Computed values

compound & space group & case & theory & remark & result & measured \\
\hline
ordered Sc$_{0.5}$Al$_{0.5}$N & #6 & Si substituting for Al (site 3 of 4), substitution level 1/8 & PET-MAD-S 1.6 (machine-learned potential) & - & substitutional energy 0.30 eV & - \\
YbNi$_{2}$Si$_{2}$ & #69 & - & PBEsol & doubtful & near-Fermi-level density of states (DOS, window half-width ≈ 0.4 eV) 2.436 states/eV per atom & - \\
MnCrAlO$_{4}$ spinel & #74 & neutral Cr on the Al site, 28 atoms per supercell & r2SCAN & - & theoretical widest DOS gap near the Fermi level E$_{F}$ 2.111 eV; theoretical energy of the lowest unoccupied state relative to the highest occupied state 2.111 eV & - \\
ordered GaP$_{0.25}$As$_{0.75}$ & #38 & - & r2SCAN & - & lattice parameter along the a axis 3.968 Å; lattice constant b 7.937 Å; unit-cell parameter c 11.22 Å & - \\
MgCuSTe & #9 & - & SevenNet-0 (machine-learned potential) & doubtful: it relaxed to a cell whose proportions differ from the given one's by over 8% & Γ-point frequency of the computational cell's topmost phonon branch 325.6 cm-1; energy of mixing ΔE$_{mix}$ (reference states: Cu$_{2}$STe and Mg$_{2}$STe, both in space group I$\bar{4}$2d) 55.95 meV/atom & - \\
Nb2WCN2 & P-6m2 & S substituting for N, 1 in 8 & r²SCAN-L & - & near-Fermi-level density of states (DOS, window half-width ≈ 0.4 eV) 0.260 states/eV per atom & - \\
MnBi$_{2}$GeS$_{6}$ & #146 & Sb substituting for Bi (site 1 of 2), substitution level 1/6 & HSE06 & not the ground state & theoretical widest DOS gap near the Fermi level E$_{F}$ 1.255 eV; theoretical energy of the lowest unoccupied state relative to the highest occupied state 1.255 eV; M$_{tot}$ per cell 15 μ_B; largest local magnetic moment (spin contribution) 4.515 μ_B & - \\
Cs2PdHgBr6 & I4/mmm & Cl substituting for Br (next to 1 Pd), 1 in 24 & WC & - & theoretical widest DOS gap near the Fermi level E$_{F}$ 1.270 eV; theoretical energy of the lowest unoccupied state relative to the highest occupied state 1.270 eV & - \\
Zn$_{4}$P$_{6}$N$_{12}$Se & #217 & neutral N vacancy, 46 atoms per supercell & HSE06 & - & maximum host-atom displacement 0.120 Å & - \\
Li$_{2}$MgTiO$_{4}$ & #119 & - & HSE06 & - & lattice parameter along the a axis 4.014 Å; unit-cell parameter c 8.798 Å; crystallographic density D$_{x}$ 3.515 g/cm3; mean distance to the closest neighbouring atom 1.974 Å; shortest interatomic distance 1.901 Å & - \\
NiCuAl & Cmcm & (001) surface, 5.7 Å film & HSE06 & doubtful & near-Fermi-level density of states (DOS, window half-width ≈ 0.2 eV) 0.283 states/eV per atom & - \\
Cu2Ag4Au2Al & Cm & - & HSE12 & - & near-Fermi-level density of states (DOS, window half-width ≈ 0.4 eV) 0.229 states/eV per atom; energy of mixing ΔE$_{mix}$ (reference states: Ag$_{4}$Au$_{4}$Al and Cu$_{4}$Ag$_{4}$Al, both in space group Cm) -15.91 meV/atom & - \\
TiVSnS$_{6}$ & #146 & two-dimensional crystal, thickness 1 layer & r²SCAN+D3(BJ) & - & mean distance to the closest neighbouring atom 2.343 Å; separation of the outermost nuclei along the surface normal 2.784 Å; lattice parameter along the a axis 6.074 Å & - \\
L12 Fe$_{3}$Pt & #221 & In substituting for Pt, substitution level 1/8 & PBEsol & - & lattice parameter along the a axis 3.679 Å; average distance from the impurity site to the 12 nearest atoms 2.637 Å; ΔV/V (per-atom volumes) 0.498 % & - \\
Li2WO4-IV & C2/c & - & vdW-DF-C09 & doubtful: it includes the strain energy of another functional's geometry & E$_{form}$ -2.45 eV/atom & Li2WO4 (hexagonal, R-3): formation enthalpy = -1603.7 kJ/mol (298 K) \\
Hf2TaMoSi2 & Pmc21 & - & HSE06 & - & near-Fermi-level density of states (DOS, window half-width ≈ 0.4 eV) 0.208 states/eV per atom & - \\
ordered TiVGe$_{0.5}$Si$_{0.5}$ & #99 & neutral Ti vacancy (next to 1 Ge and 4 Si), 24 atoms per supercell & optB88-vdW & - & near-Fermi-level density of states (DOS, window half-width ≈ 0.4 eV) 0.762 states/eV per atom & - \\
Sr$_{2}$Ag$_{2}$In & - & (101)-oriented slab, thickness ≈ 9 Å, indices referred to the ordered cell, Ca substituted for the outermost Sr & PBEsol & - & theoretical band gap 0.00 eV & - \\
BaZn$_{2}$AlGa$_{4}$ & #71 & - & r2SCAN & - & average distance d$_{avg}$ from Ga to the 2 nearest atoms 2.606 Å & - \\
Cs2PtSSe & Imm2 & neutral Pt vacancy, 35-atom cell, from the pure elements & HSE06 & doubtful: it includes the strain energy of another functional's geometry & formation energy 3.60 eV & - \\
Pb$_{3}$Sn$_{2}$S$_{5}$ & #12 & (010) surface, t$_{film}$ = 8.2 Å & r2SCAN & - & IP 4.51 eV & - \\
Y$_{6}$Cu$_{6}$Te$_{2}$Se & #189 & - & PET-OMAD-S (machine-learned potential) & - & modulus of rigidity (Hill average) 25.55 GPa; VRH Young's modulus 68.52 GPa; Γ-point frequency of the computational cell's topmost phonon branch 259.1 cm-1; energy of mixing ΔE$_{mix}$ (reference states: Y$_{2}$Cu$_{2}$Te and Y$_{2}$Cu$_{2}$Se, both in space group P$\bar{6}$m2) 4.004 meV/atom; polycrystalline Poisson's ratio ν (Hill average) 0.341; longitudinal sound speed in the polycrystalline material 4.096 km/s & - \\
scandium aluminate & - & (010)-oriented slab, thickness ≈ 8 Å, indices referred to the ordered cell, In substituted for the outermost Sc & HSE06 & - & electron affinity (EA) 3.54 eV & - \\
Sc$_{3}$Pt$_{2}$ & #164 & - & r2SCAN & - & lattice parameter along the a axis 4.571 Å; unit-cell parameter c 5.629 Å; crystallographic density D$_{x}$ 8.559 g/cm3; mean distance to the closest neighbouring atom 2.773 Å; shortest interatomic distance 2.765 Å & - \\